Computed values

Calculations on N on O's site near the interface of amorphous SiO2 on amorphous InGaZnO4 (model 2) (3.5 Å into the amorphous InGaZnO4 from interface 1) with HSE06 (remark: one site in one model; a metastable level; the glass itself may hold the carrier; the defect moves or rebonds away from this site; an unsure charge correction; this method missed its lab check) yield an ε(+7/+6) − E_VBM, a-InGaZnO4 of 1.85 eV.